- B$_5$P$_2$AsSb$_2$ (P1), P1-ordered, unlike-pair fraction 56%: MACE-MPA-0 (machine-learned potential) bulk modulus B 139 GPa
- SiI3F (Pnma), at 4.5 GPa: rVV10 (remark: doubtful) directionally averaged hole effective mass (harmonic mean) 0.719 m₀
- RuTiTaO6 (P42nm): r²SCAN calculated electronic band gap 0.2 eV
- LiBa2Fe2N3 (C2/c): PBEsol formation energy from the elements -0.6 eV per atom
- zirconium tungsten nitride (Zr$_2$W$_2$N$_3$) (C2/m), uniaxially strained by +1.6% along [100], zero transverse strain: r2SCAN+SOC N(E) within ~0.2 eV of E$_F$ 0.246 states/eV per atom
- C$_{10}$H$_6$O$_6$ (C2/c), at 6 GPa: SOGGA11 directionally averaged hole effective mass (harmonic mean) 1.841 m₀
- intermetallic Ta$_5$Mn$_4$Ir (P4/mmm): LDA N(E) within ~0.2 eV of E$_F$ 0.699 states/eV per atom
- HgMn$_2$GeO$_6$ (R3): PBEsol formation energy from the elements -1.4 eV per atom